Task: estimate the PET-OMat-S (machine-learned potential) result for HfNiSi (space group F-43m).
Answer: average volume per atom 16.0 Å3/atom

Q: What does DFT (PBEsol) give for VW3 (space group Cmmm)?
A: The average volume per atom is 15.0 Å3/atom.